Calculated properties

Within PET-OMat-S (machine-learned potential), the neutral point defect V<sub>Se</sub> (4-fold site) in AlNaSe<sub>2</sub> (space group C2/m, no. 12) (relative to the pure elements, supercell of 32 atoms) is found to have a formation energy E<sub>f</sub> of 3.0 eV.

The (110) surface plane of Ag<sub>3</sub>Zr<sub>2</sub> (space group I4/mmm, no. 139) (d<sub>slab</sub> = 9.5 Å) was studied in v2-sregTM, where its workfunction equals 4.1 eV.

The neutral point defect V<sub>Ta</sub> (site 1 of 4) in MoTa<sub>5</sub>N<sub>6</sub> (space group P-6, no. 174) (relative to the pure elements, supercell of 36 atoms) was studied in r2SCAN, where its formation energy E<sub>f</sub> equals 3.1 eV.

Within BEEF-vdW, Mn<sub>6</sub>V<sub>5</sub>Ge (space group Cmmm, no. 65) (remark: doubtful) is found to have a DOS within ~0.4 eV of E<sub>F</sub> of 0.784 states/eV per atom and a spin polarisation of the electronic states near the Fermi level of -20.89 %.